DFT results

According to SevenNet-l3i5 (machine-learned potential), ordered Ga0.2Al0.8As (11-20) [R3m] (4.1 Å film) has a surface energy of 0.55 J/m².